First-principles data

Formula & Symmetry & Case & Theory & Remark & Result \\
\hline
IrSi & Pnma & vacancy-assisted Sb migration, at a Si lattice site with a paired Si vacancy, cell axes ordered b < a < c & RPBE on r2SCAN geometries & not checked against measurements & solute-vacancy binding energy (positive if they attract) 0.45 eV \\
HfZrO$_{4}$ & Pc & Ta-N pair (TaHf–NO), polar orthorhombic phase, Hf and Zr in alternate (001) planes, charge -1, spin 1/2, on the O site with 2 Hf and 2 Zr at a mean 2.19 Å, about C1 symmetry, nucleus: Ta with 1 N at 2.03 Å and 6 O at 2.06 to 2.35 Å, part of the defect and with the most spin & r2SCAN on HSE06 geometries & transition-metal guests' couplings missed their lab check; the orbital term is left out, and may be large; the isotropic part lacks core polarization; in a test radical the isotropic part was over 25% off the all-electron value & axial ¹⁸¹Ta hyperfine coupling b (A∥ = a + 2b) -45.2 MHz \\
beta-Ga2O3 & C2/m & Sb on Ga's site, charge +1, spin 1/2, on the Ga site with 6 O at a mean 2.00 Å, about Cs symmetry, nucleus: Ga with 4 O at 1.82 to 1.86 Å, 3.37 Å from the atom with the most spin, mean of 2 alike & DD-PBE0 on HSE06 geometries & this charge is never the stable one; the isotropic part lacks core polarization & isotropic ⁶⁹Ga hyperfine coupling a 35.9 MHz; axial ⁶⁹Ga hyperfine coupling b (A∥ = a + 2b) 1.90 MHz \\
isolated Ag(ads) on biaxially strained Cu(111) (ε = −1.5%, compressive) & - & - & transition-state theory on r2SCAN+rVV10 & not checked against measurements; only a scale, as the barrier is under 3 kT & rate per path of hopping in the easiest direction (25 °C) 2.9e+11 s⁻¹; rate per path of hopping in the easiest direction (100 °C) 3.9e+11 s⁻¹; rate per path of hopping in the easiest direction (250 °C) 5.4e+11 s⁻¹; rate per path of hopping in the easiest direction (400 °C) 6.4e+11 s⁻¹ \\
a single Sb adatom at a B step (with a triangular microfacet) of Rh(111) & - & - & transition-state theory on r2SCAN+rVV10 with PBEsol's prefactor & this method missed its lab check on barriers; the slab's magnetism may be an artefact & rate per path of hopping on the terrace (25 °C) 1.2e+08 s⁻¹; rate per path of hopping on the terrace (100 °C) 8.3e+08 s⁻¹; rate per path of hopping on the terrace (250 °C) 7.8e+09 s⁻¹; rate per path of hopping on the terrace (400 °C) 2.7e+10 s⁻¹ \\
product complex of the gas-phase silylation TaH3Cp2 + SiH4 → TaH3(SiH3)Cp + CpH & - & multiplicity = 1 & PW6B95-D3(BJ)//ωB97X-D3(BJ) & not checked against measurements & enthalpy at 298 K relative to the separated reactants 54.7 kJ/mol \\
hydroxylated monoclinic HfO2(-111), with 2.3 terminal OH and 2.3 bridging OH per nm² & - & N atom (bonded to 2 C and Al, and to Hf of the surface; one of 2 alike) of intact adsorbed Al(NMe2)3, coverage 0.76 per nm² & r2SCAN on r2SCAN+rVV10 geometries & - & Bader charge of N (ground state) -1.44 e; Bader charge of N (with the core hole, counting its charge) -1.28 e; adsorbate's gain of Bader electrons with the core hole (which overstates the charge transfer) 0.18; range of the initial-state N 1s shifts over the like atoms (highest less lowest) 0.19 eV \\
amorphous Ga-Zn oxide (Ga:Zn = 1:1) & - & O atom (neighbours Ga at 1.91 Å (which has 4 O), Ga at 1.92 Å (4 O), Zn at 1.98 Å (4 O), Zn at 2.25 Å (4 O)), defect-free, quenched sample 2, 1 eV broadening, energy scale calibrated to ZnO's measured peak & r2SCAN with half a core hole & not checked against measurements; a learned potential made the glass & peak cross-section of the O K-edge absorption (1st of 3 peaks) 1.32 Mb; peak cross-section of the O K-edge absorption (2nd of 3 peaks) 0.54 Mb; peak cross-section of the O K-edge absorption (3rd of 3 peaks) 0.45 Mb \\
amorphous Ga-Zn-O with Ga:Zn = 1:2 & - & H atom (of a hydroxyl; nearest O at 0.971 and 1.97 Å; its O has Zn at 1.93 Å (which has 4 O), Zn at 1.97 Å (3 O)) at interstitial H (charge -1; as a hydroxyl; nearest metals Zn at 2.4 Å, Zn at 2.5 Å, Zn at 2.6 Å, Zn at 2.6 Å and Ga at 3.2 Å) & r²SCAN & such values missed their lab check, which had only other elements; a learned potential made the glass; metals trap two of the electrons, and in HSE06 such forms are almost never as stable as charge +1; includes a lasting rearrangement of the glass & quadrupole coupling C_Q of ²H 0.276 MHz; field-gradient asymmetry η 0.03 \\
tetragonal SrTiO$_{3}$ & - & Hg replacing Ti (HgTi), net magnetization 1 μB (q = +1), 0 μB (q = 0), metastable geometry for q = +1 & DD-r2SCAN + one-dimensional multiphonon theory with HSE06 coupling & one charge is never the lowest (negative U); depends on the cell's size; may include a distortion of the host itself; from an extrapolated curve; such values missed their lab check badly, and real capture can be far faster & direct multiphonon capture cross-section at 300 K (hole capture at charge 0) 8.5e-16 cm² \\
wurtzite AlN & P63mc & Ge on Al's site next to a vacancy of N, charge -3, spin 1/2, about Cs symmetry, nucleus: Al with 3 N at 1.91 to 1.92 Å and 1 Ge at 2.37 Å, 2.37 Å from the atom with the most spin & HSE & - & quadrupole coupling eQVzz/h of ²⁷Al -4.73 MHz; field-gradient asymmetry η 0.34; net spin on the atom (in its Voronoi cell) 0.029 electrons; net s spin on the atom (in its PAW sphere) -0.002 electrons; net p spin on the atom (in its PAW sphere) -0.001 electrons; net d spin on the atom (in its PAW sphere) 0.004 electrons \\
reaction Zr(CH3O)(MeCp)* → Zr(CH3O)* + (MeCp)* on Al-terminated D023-ZrAl3(110) & - & - & harmonic transition-state theory on rev-vdW-DF2 & this method missed its lab check on barriers; DFT didn't follow the whole path; the saddle is mainly another motion than the bond's breaking & log10 of the forward rate constant in s⁻¹ (200 °C) -5.5; log10 of the forward rate constant in s⁻¹ (300 °C) -2.0; log10 of the forward rate constant in s⁻¹ (400 °C) 0.5; log10 of the backward rate constant in s⁻¹ (300 °C, per site at unit coverages) 7.9 \\
4H-SiC & - & vanadium replacing Si neighboring a C-on-Si antisite, 4H polytype, charge 0, spin 1/2, on the quasi-cubic site of Si and the quasi-cubic site of Si, about C1 symmetry, nucleus: Si with 4 C at 1.87 to 1.89 Å, 3.14 Å from the atom with the most spin & DD-PBE0 on HSE06 geometries & - & net spin on the atom (in its Voronoi cell) 0.011 electrons \\
gaseous OsO2 & - & name: osmium dioxide & binary-encounter-Bethe (BEB) theory on G0W0 levels//ωB97X-D3(BJ) & not checked against measurements & total electron-impact ionization cross section at 70 eV 8.21 Å²; total electron-impact ionization cross section at 100 eV 8.27 Å²; total electron-impact ionization cross section at 200 eV 6.97 Å²; total electron-impact ionization cross section at 500 eV 4.32 Å²; total electron-impact ionization cross section at 1000 eV 2.68 Å² \\
reaction of WCl$_{4}$F with HF to form WCl$_{3}$F$_{2}$ and HCl in the gas phase & - & - & PBE0-D3(BJ)//ωB97X-D3(BJ) & the same calculation in ωB97M-V missed its lab check on activation energies; strong spin-orbit coupling is left out & activation enthalpy at 298 K (from separated reactants, doublet path) -1.2 kJ/mol \\
substitutional W on the Al site at the Σ7(321)[-111] symmetric tilt grain boundary in CsCl-type RuAl & - & 1.0 solute atoms/nm² & r²SCAN & the solute's site lies off the boundary plane & shortest W-Ru distance 2.54 Å; shortest W-Al distance 2.91 Å; Bader charge of the W solute 0.89 e; expansion normal to the boundary, relative to the clean one 0.03 Å \\
GaAs & F-43m & Li in an interstitial site at the Ga core of the perfect 60° dislocation, Burgers vector 1/2⟨110⟩, line along ⟨110⟩, glide plane (111), core structure: glide set, with a 5/7 ring and a single period, one defect per 16.0 Å of line & r²SCAN & not checked against measurements; includes the potential of a charged line, which depends on the cell & transition level above the bulk valence band (+1/-1, at the core) 0.55 eV \\
amorphous In-Zn-O with In:Zn = 5:1 & - & Zn atom (bonded to 4 O; to 5 O without the defect; 2.22 Å from the defect) at an O vacancy (charge 0; the missing O was bonded to 2 In and 1 Zn; nearest metals In at 1.2 Å, In at 2.1 Å, Zn at 2.2 Å, Zn at 3.1 Å and In at 3.4 Å) & LAK on r2SCAN geometries & such values missed their lab check; a learned potential made the glass & quadrupole coupling C_Q of ⁶⁷Zn 31.3 MHz \\
hydrogenated amorphous silicon carbonitride (SiCN:H) with 21% H (modelled as Si46N32C26H28) & - & reaction Si-H + HBr → Si-Br + H2 of one molecule with one Si-H bond, at one 1.5 Å bond picked as typical, with the attacked Si bonded to H at 1.50, C at 1.82, C at 1.84 and C at 1.88 Å, and the leaving H to 1 Si, in the product & r2SCAN+rVV10 & the glass is a bond-switching model & distance from the attacked Si to the molecule's Br 2.29 Å \\
BH$_{2}$N(C(CH$_{3}$)(NCH$_{3}$))(CH$_{3}$)* on Ru(10-15) & - & - & RPBE//rev-vdW-DF2 & the same calculation in rev-vdW-DF2 missed its lab check on binding energies; a lower, chelated state may have been missed & harmonic free energy of adsorption at 10 Pa (200 °C) -0.06 eV; harmonic free energy of adsorption at 10 Pa (300 °C) 0.26 eV \\
wurtzite GaN & - & Sc-Mn pair (ScGa–MnGa), charge 0, spin 2, about Cs symmetry, nucleus: Ga with 4 N at 1.94 to 1.95 Å, 3.28 Å from the atom with the most spin, mean of 2 alike & PBEsol on HSE06 geometries & the isotropic part lacks core polarization & isotropic ⁶⁹Ga hyperfine coupling a 16.9 MHz; axial ⁶⁹Ga hyperfine coupling b (A∥ = a + 2b) 0.81 MHz \\
ligand redistribution TaF$_{5}$(g) + GeH$_{4}$(g) → TaHF$_{4}$(g) + GeH$_{3}$F(g) & - & - & CCSD(T)//ωB97X-D3(BJ) & not checked against measurements & reaction enthalpy at 298 K 121.4 kJ/mol \\
reaction Ir(hfac)(CO)2* → Ir(hfac)(CO)* + CO* on Ir(211) precovered with 1.1 hfac per nm² & - & 1.82 nm² cell, hfac: hexafluoroacetylacetonate & r2SCAN+rVV10//rev-vdW-DF2 & the same calculation in rev-vdW-DF2 missed its lab check on clean surfaces' barriers & activation barrier from the adsorbed reactant 0.01 eV; energy of the transition state relative to the gas-phase reactant -4.72 eV; energy of the transition state less that on the clean surface, both relative to the gas 0.27 eV \\
splitting of surface-bound CH$_{2}$CHCHC into surface-bound CHCHCHC and one hydrogen adatom on the molybdenum/silicon-terminated (110) face of tetragonal MoSi$_{2}$ & - & - & rev-vdW-DF2 & not checked against measurements & reaction energy (each species adsorbed separately) 0.14 eV \\
pre-reactive complex for the protonolysis reaction Al(CH$_{3}$)$_{2}$(NH$_{2}$) + NH$_{3}$ → Al(CH$_{3}$)(NH$_{2}$)$_{2}$ + CH$_{4}$ in the gas phase & - & multiplicity = 1 & PBE0-D3(BJ)//ωB97X-D3(BJ) & not checked against measurements & enthalpy at 298 K relative to the separated reactants -84.6 kJ/mol \\
clean (-111)-oriented monoclinic ZrO$_{2}$ surface & - & Cl atom (bonded to Si, and to Zr of the surface; Cl-Si 2.20 Å, Cl-surface Zr 2.71 Å) of intact adsorbed SiHCl3, surface coverage 0.75 nm⁻² & r2SCAN+rVV10 & at best metastable, as a reacted form is lower & height above the adsorbate-free surface's top heavy atom 1.6 Å \\
platinum at the coincidence-lattice interface of ruthenium (0001) with the titanium-terminated (111) face of TiN & - & solute at the most open of the Ru sites, 1.01 nm² of interface per solute, matching 16:13 surface unit cells, rotated 13.9°, TiN at 0.3% and 0.3% strain & r²SCAN & not checked against measurements; an idealized interface, with no sites tried inside the TiN & segregation energy from a substitutional site in bulk Ru (negative if bound) -0.58 eV \\
beta-Si$_{3}$N$_{4}$ & P6$_{3}$/m & Tc replacing Si (TcSi), charge +1, spin 1, about Cs symmetry, nucleus: Tc with 4 N at 1.83 to 1.92 Å, part of the defect and with the most spin & HSE & transition-metal guests' couplings missed their lab check; the orbital term is left out, and may be large & principal ⁹⁹Tc hyperfine value (smallest in size) -198 MHz; principal ⁹⁹Tc hyperfine value (middle in size) -283 MHz; principal ⁹⁹Tc hyperfine value (largest in size) -338 MHz; core-polarization part of the isotropic ⁹⁹Tc hyperfine coupling -68.9 MHz \\
all-amorphous HfO$_{2}$-on-InGa$_{3}$Zn$_{2}$O$_{8}$ stack & - & O atom (bonded to 1 O at 1.29 Å and 1 In at 2.21 Å with an angle of 121°; 2.9 Å from the defect's centre; 2.0 Å into the amorphous InGa3Zn2O8 from the interface) at a Ga vacancy with added 3 H (charge +3; spin moment 1 μB; 2.4 Å into the amorphous InGa3Zn2O8 from the interface) in a stack & HSE & one small model of the interface; includes a wider rearrangement of the stack; an unsure alignment; atoms move off their sites & intrinsic-atomic-orbital (IAO) charge of O (ground state) -0.21 e \\
an extra Ni atom in densified amorphous SiO2 & - & charge +2, Fermi level at mid-gap, mean over cells' lowest sites & PBEsol on r2SCAN geometries & not checked against measurements; the glass is a bond-switching model & solution energy (against bulk Ni) 4.55 eV; solution energy (against a free Ni atom) -0.91 eV \\
bare Ge(100), with buckled dimers (p(2×2)) & - & N atom (bonded to 2 C and Si, and to Ge of the surface; one of 2 alike) of intact adsorbed SiH(NMe2)3, coverage 0.78 per nm² & PBEsol ΔSCF on r2SCAN+rVV10 geometries & not checked against measurements & core-level N 1s binding-energy shift (relative to N bonded to 2 C and Si in gaseous SiH(NMe2)3) 1.19 eV \\
elementary step SiH$_{3}$CH$_{3}$* → SiH$_{2}$CH$_{3}$* + H* on NiSi(111) (Ni/Si termination, Cl precoverage 6.9 nm⁻²) & - & supercell area of 1.16 nm² & rev-vdW-DF2 & this method missed its lab check on clean surfaces' barriers; the saddle has no imaginary mode on a rigid slab; the surface itself rearranges & activation barrier from the adsorbed reactant 0.36 eV \\